| compound | space group | system | theory | remark | surface energy γ [J m⁻²] |
|---|---|---|---|---|---|
| BaTiO3 | C2/m | (001) surface, 12.1 Å film | HISS+SOC | doubtful: it includes the strain energy of another functional's geometry | 0.69 |
| Ba$_{6}$O$_{5}$F(0 1 0) slab | C2/m, no. 12 | film 17.4 angstroms in thickness | optB88-vdW | doubtful: it includes the strain energy of another functional's geometry | 1.33 |
| AgRu | R-3m | (11-20) surface, 6.8 Å film | LDA | doubtful: it includes the strain energy of another functional's geometry | 2.12 |
| Sn$_{5}$BiSe$_{6}$(0 1 0) slab | C2/m, no. 12 | film 12.4 angstroms in thickness | r2SCAN | - | 0.21 |
| Ag$_{2}$V$_{3}$S$_{6}$Se(10$\bar{1}$0) slab | P$\bar{6}$2m, no. 189 | film 4.7 angstroms in thickness | SevenNet-0 (machine-learned potential) | - | 0.69 |
| Sc$_{3}$Cu(0 1 0) slab | Pnma, no. 62 | film 13.0 angstroms in thickness | vdW-DF-cx | doubtful: it includes the strain energy of another functional's geometry | 1.81 |
| Mg$_{4}$YPt$_{2}$(0 0 1) slab | P4$_{2}$/mnm, no. 136 | film 8.9 angstroms in thickness | vdW-DF | doubtful: it includes the strain energy of another functional's geometry | 1.13 |
| MgSc5N6 | C2/m | (010) surface, 14.2 Å film | HSE06 | doubtful: it includes the strain energy of another functional's geometry | 2.73 |
| MgHg$_{4}$SeTe$_{4}$(1 0 0) slab | Imm2, no. 44 | film 6.8 angstroms in thickness | PBEsol | - | 0.23 |
| Ti$_{3}$C$_{2}$O(0 1 0) slab | C2/m, no. 12 | film 9.1 angstroms in thickness | r2SCAN+D3(BJ)-ATM | - | 2.92 |
| Cu$_{2}$AlBS$_{4}$(1 0 0) slab | I$\bar{4}$, no. 82 | film 12.7 angstroms in thickness | r2SCAN | doubtful: the cells may differ in a second way, such as a distortion that only some of them made, so their differences needn't come from the stated change | 1.15 |
| Y$_{2}$NO(10$\bar{1}$0) slab | R$\bar{3}$m, no. 166 | film 9.8 angstroms in thickness | r2SCAN | - | 1.86 |
| V2Pt | I4/mmm | (101) surface, 12.9 Å film | HSE12 | doubtful: it includes the strain energy of another functional's geometry | 2.57 |
| Ba2NiZn | R3m | (11-20) surface, 4.3 Å film | r2SCAN+rVV10 | - | 0.52 |
| Fr$_{2}$NbBr$_{6}$(1 1 0) slab | Fm$\bar{3}$m, no. 225 | film 11.4 angstroms in thickness | r2SCAN+SOC | - | 0.11 |
| CoCu(1 0 0) slab | P4/nmm, no. 129 | film 3.6 angstroms in thickness | MEAM (force field) | - | 1.59 |